Computed values

According to hybrid DFT (HSE06), Li on Zn's site next to a vacancy of Zn in wurtzite ZnO (space group P63mc) (charge -1, spin 1, about C1 symmetry, nucleus: Zn with 4 O at 1.90 to 2.02 Å, 3.92 Å from the atom with the most spin) (remark: the isotropic part lacks core polarization) has a ⁶⁷Zn A-tensor principal value closest to zero of -7.42 MHz, an intermediate-magnitude principal value of the ⁶⁷Zn hyperfine tensor of -7.88 MHz and a zinc-67 hyperfine interaction along the principal axis of strongest coupling of -10.3 MHz.